DFT results

GeSi4C4Sn (Cm), Bi substituting for Ge, 1 in 5 / r2SCAN+SOC (remark: doubtful: it includes the strain energy of another functional's geometry) / ΔE_sub 2.08 eV
MoV2Si (P4_2/mmc), chromium-for-vanadium substitution (Cr(V)), 1 out of 16 / SevenNet-l3i5 (machine-learned potential) / ΔE_sub 0.00 eV
1T-TiS2, bismuth-for-sulfur substitution (BiS), 1 out of 18 / optB88-vdW (remark: doubtful: it includes the strain energy of another functional's geometry) / ΔE_sub 2.20 eV
Zr2Si (I4/mcm), niobium-for-silicon substitution (NbSi), 1 out of 8 / PET-OMAD-S (machine-learned potential) / ΔE_sub 3.36 eV
ordered Ga0.5Al0.5Te0.5S0.5 (P3m1), antimony-for-tellurium substitution (SbTe), 1 out of 9 / LDA (remark: doubtful: it includes the strain energy of another functional's geometry) / ΔE_sub 1.16 eV
Al2Ga3InAs6 (P1), tin-for-indium substitution (SnIn), 1 out of 4 / optB86b-vdW (remark: doubtful: it includes the strain energy of another functional's geometry) / ΔE_sub 0.61 eV
majindeite (Mo3Mg2O8), lanthanum-for-molybdenum substitution (LaMo), 1 out of 6 / optB88-vdW (remark: doubtful: it includes the strain energy of another functional's geometry) / ΔE_sub -0.38 eV
ordered SnS1.5Te0.5 (P3m1), aluminum-for-tin substitution (AlSn) (next to 3 S and 3 Te), 1 out of 8 / mBEEF (remark: doubtful: it includes the strain energy of another functional's geometry) / ΔE_sub -1.78 eV
Co3Fe5 (R-3m), zinc-for-iron substitution (ZnFe) (next to 5 Co and 3 Fe), 1 out of 20 / PET-OMat-S (machine-learned potential) / ΔE_sub 0.03 eV
ordered In0.75Al0.25As0.5Sb0.5 (P3m1), germanium-for-antimony substitution (GeSb) (site 2 of 2), 1 out of 8 / r2SCAN / ΔE_sub 0.53 eV
TaPO5 (P4/nmm), germanium-for-phosphorus substitution (GeP), 1 out of 8 / MS0 (remark: doubtful: it includes the strain energy of another functional's geometry) / ΔE_sub 4.95 eV
Mo5Nb2Ta (I4/mmm), hafnium-for-niobium substitution (HfNb), 1 out of 8 / PET-MAD-S 1.6 (machine-learned potential) / ΔE_sub -0.01 eV
Ti3C2Si MAX phase, germanium-for-carbon substitution (GeC), 1 out of 16 / LDA (remark: doubtful: it includes the strain energy of another functional's geometry) / ΔE_sub 3.91 eV
ordered In0.2Al0.8P0.2As0.8 (Imm2), gallium-for-aluminum substitution (GaAl) (site 2 of 4), 1 out of 20 / AM05 (remark: doubtful: it includes the strain energy of another functional's geometry) / ΔE_sub 0.19 eV
Al4RhEuSi2 (P4/mmm), palladium-for-rhodium substitution (PdRh), 1 out of 4 / r2SCAN / ΔE_sub 0.69 eV
PdPtHf4 (P4/mmm), aluminum-for-platinum substitution (AlPt), 1 out of 4 / PBEsol / ΔE_sub 1.83 eV
Ga2ZnO4 spinel, cobalt-for-zinc substitution (CoZn), 1 out of 4 / r2SCAN+rVV10 / ΔE_sub 1.21 eV
gamma-TeO2, yttrium-for-tellurium substitution (YTe), 1 out of 8 / PBEsol / ΔE_sub -5.67 eV
AlTa2C MAX phase (P6_3/mmc), arsenic-for-aluminum substitution (AsAl), 1 out of 8 / HSE06 (remark: doubtful) / ΔE_sub 1.08 eV
cubic Cu5Gd, manganese-for-copper substitution (MnCu) (6-fold site), 1 out of 20 / PET-OMat-S (machine-learned potential) / ΔE_sub 0.73 eV
full-Heusler Co2MnSi, tantalum-for-cobalt substitution (TaCo), 1 out of 16 / r2SCAN / ΔE_sub 2.32 eV
Sb2S3 (P-1), bromine-for-sulfur substitution (BrS) (site 1 of 6), 1 out of 24 / r2SCAN+rVV10 / ΔE_sub 0.45 eV
double perovskite AlLiK2H6, barium-for-potassium substitution (BaK), 1 out of 8 / vdW-DF3-opt2 (remark: doubtful) / ΔE_sub 0.19 eV
RuNbZrC (P-6m2), tungsten-for-niobium substitution (WNb), 1 out of 8 / r2SCAN / ΔE_sub 0.91 eV
V3Co (Pm-3n), Ge substituting for Co, 1 in 8 / r2SCAN-L (remark: doubtful: it includes the strain energy of another functional's geometry) / ΔE_sub -0.19 eV
AlGa2AsSe3 (Cm), tin-for-aluminum substitution (SnAl), 1 out of 6 / MACE-MPA-0 (machine-learned potential) / ΔE_sub 1.36 eV
tetragonal SrTiO3 (I4/mcm), Zn substituting for Ti, 1 in 8 / PBEsol (remark: doubtful) / ΔE_sub 8.78 eV
ordered Sn0.5GeSi1.5N4 (Imm2), carbon-for-nitrogen substitution (CN) (next to 2 Ge and 2 Si), 1 out of 16 / PBEsol / ΔE_sub 3.38 eV
2H-SiC (P6_3mc), zinc-for-silicon substitution (ZnSi), 1 out of 18 / WC (remark: doubtful: it includes the strain energy of another functional's geometry) / ΔE_sub 4.34 eV
L21 Fe2MnSi, ruthenium-for-iron substitution (RuFe), 1 out of 16 / r2SCAN (remark: doubtful) / ΔE_sub -1.02 eV
ScAuSnS2Se (Cmcm), Pb substituting for Au, 1 in 6 / vdW-DF3-opt1 (remark: doubtful: it includes the strain energy of another functional's geometry) / ΔE_sub 0.37 eV
Sn3Ge5Si4 (Cm), indium-for-tin substitution (InSn) (next to 3 Ge and 1 Sn), 1 out of 9 / HSE06 (remark: doubtful) / ΔE_sub 0.56 eV